DFT results

Within DFT (r2SCAN), the (011) facet of Cr$_2$Na$_2$O$_7$ (#2) (terminated by O over O and 2 O) is found to have an outward shift δz of outer O atoms with respect to mid-slab of 0.08 angstrom.
Within r²SCAN with HSE06 band edges, N on Si's site in orthorhombic MgSiN2 (Pna21) is found to have a PL FWHM (300 K, hole capture, initial charge -1) of 0.66 eV.
Within r²SCAN with HSE06 band edges, a Li dopant on a Zn site in stannite-type InZn$_2$CuSe$_4$ (at the chemical potential limit most favorable to the defect) is found to have a formation energy for E$_F$ in the middle of the band gap of 0.20 eV.
A random solid solution of YV$_{0.125}$Al$_{0.875}$O$_3$ (#62) was studied in r²SCAN+U, where its average volume per atom equals 10.3 Å3/atom.
Interstitial Te in Ga$_2$GeTe (#122) was studied in r²SCAN+rVV10 with HSE06 band edges (remark: further charges may be stable), where its zero-phonon line for hole capture in charge state -2 equals 0.94 eV, its Franck-Condon shift d$_{FC}$ for capture of a hole by a center of charge -2 equals 0.26 eV, its average phonon energy for hole capture in charge state -2 equals 15 meV, its lower limit of the Huang-Rhys parameter for hole capture at q = -2 equals 17.5, its classical barrier for nonradiative hole capture in charge state -2 equals 0.43 eV and its peak emission energy E$_{em}$ for hole capture at charge -2 (if radiative) equals 0.68 eV.
The (0001) facet of ScFe$_2$F$_9$ (#164) (terminated by a half-occupied layer of F over Fe, from the bulk band edges) was studied in hybrid DFT (HSE06), where its EA equals 6.62 eV.
Within r²SCAN with HSE06 band edges, F on O's site in MgSb2O4 (P42/mbc) (site 8h at 0.13 0.4 0) is found to have a zero-phonon line for hole capture in charge state 0 of 2.93 eV, a Franck-Condon shift d$_{FC}$ for capture of a hole by a center of charge 0 of 0.54 eV, an average phonon energy for hole capture in charge state 0 of 52 meV, a lower limit of the Huang-Rhys parameter for hole capture at q = 0 of 10.4, a classical barrier for nonradiative hole capture in charge state 0 of 2.63 eV and a peak emission energy E$_{em}$ for hole capture at charge 0 (if radiative) of 2.39 eV.
Within r²SCAN+rVV10 with HSE06 band edges, an interstitial H atom in 2H-WSe$_2$ is found to have a donor level (1+/0) above E$_v$ of 1.17 eV, a donor level (1+/0) below E$_c$ of 0.34 eV, an acceptor level (0/1−) above E$_v$ of 1.45 eV and an acceptor level (0/1−) below E$_c$ of 0.05 eV.
A W dopant on a Sb site in BaSb$_2$O$_6$ (#162) was studied in r²SCAN with HSE06 band edges, where its no. of unpaired e⁻ (charge +1) equals 0.00 and its no. of unpaired e⁻ (charge 0) equals 1.
An interstitial H atom in rock-salt ScN (#225) was studied in hybrid DFT (HSE06), where its donor level (1+/0) above E$_v$ equals 0.92 eV and its donor level (1+/0) below E$_c$ equals 0.00 eV.
Within hybrid DFT (HSE06), the (001) facet of BeSiAsP (#9) (terminated by a half-occupied layer of AsP over BeSi, from the bulk band edges) is found to have an EA of 4.31 eV.
Cd migration by the interstitial mechanism in HgCd3Te4 (P-43m) (charge: 2, path: the easiest) was studied in HSE06 on a learned potential's paths, where its migration barrier equals 0.65 eV.
Within DD-RSH-CAM, N on O's site in DyMoO4Cl (C2/m) (site 8j at 0.2 0.31 0.15) (remark: 4f levels left out) is found to have a transition level (1+/1−) above E$_v$ of 2.41 eV and a transition level (1+/1−) below E$_c$ of 2.83 eV.
F on Te's site in Zn4TeSe3 (P-43m) was studied in hybrid DFT (HSE06), where its transition level (1+/1−) above E$_v$ equals 1.80 eV and its transition level (1+/1−) below E$_c$ equals 0.33 eV.
Within DD-RSH-CAM, a F dopant on a S site in GeS$_2$ (#137) is found to have a donor level (1+/0) above E$_v$ of 1.18 eV, a donor level (1+/0) below E$_c$ of 1.62 eV, an acceptor level (0/1−) above E$_v$ of 1.75 eV and an acceptor level (0/1−) below E$_c$ of 1.05 eV.
Within DFT (r2SCAN), a neutral Ta vacancy in BiTaO4 (P-1) (site 2i at 0.26 0.68 0.31, Ta-rich) is found to have a formation energy before relaxation of 20.23 eV and a change in net magnetisation of 1 Bohr magnetons.
Within DFT (r2SCAN), the (101) facet of ReRbO$_4$ (#88) (terminated by O over O, Re and O) is found to have a surface energy per unit area of 0.26 J/m².
Within DD-RSH-CAM, O vacancy in BaAl2(P2O7)2 (P-1) (site 2i at 0.07 0.68 0.26) is found to have a transition level (2+/0) above E$_v$ of 4.61 eV, a transition level (2+/0) below E$_c$ of 5.67 eV, a transition level (0/2−) above E$_v$ of 8.77 eV and a transition level (0/2−) below E$_c$ of 1.51 eV.
Within r²SCAN with HSE06 band edges, a F dopant on a S site in ZnCdMg$_2$S$_4$ (#121) (at the chemical potential limit most favorable to the defect) is found to have an energy of formation for net charge +1 with the electron chemical potential at the VBM of -0.76 eV and an energy of formation for net charge -1 with the electron chemical potential at the VBM of 4.68 eV.
Within hybrid DFT (HSE06), the (100) surface of BaDy2NiO5 (Immm) (ending in BaDy2NiO5 over BaDy2NiO5, from the bulk band edges) (remark: 4f levels left out) is found to have an EA of 0.91 eV.
Within DD-RSH-CAM, a Si dopant on a P site in YP$_5$ (#11) (Wyckoff position 4f (0.38, 0.59, 0.05)) is found to have an acceptor level (0/1−) above E$_v$ of 0.19 eV and an acceptor level (0/1−) below E$_c$ of 0.45 eV.
Within DFT (r2SCAN), the (010) surface of YNiGe3 (Cmmm) (ending in 2 Ge over Ni) is found to have a half the trace of the surface stress tensor (tensile positive) of 2.1 N/m.
An O dopant on a S site in GeAsS (#52) (at the chemical potential limit most favorable to the defect) was studied in r²SCAN+rVV10 with HSE06 band edges (remark: further charges may be stable), where its formation energy for E$_F$ in the middle of the band gap equals 0.70 eV.
Hole self-trapping in TaYBa$_2$O$_6$ (#225) was studied in DFT (r2SCAN) (remark: The perfect crystal gains by a distortion that a defect or a carrier set off in another calculation, so it is probably unstable at 0 K, and these numbers are for the undistorted form), where its polaron binding energy equals 0.47 eV, its energy level above the valence band maximum equals 1.82 eV and its energy cost of the lattice distortion equals 1.35 eV.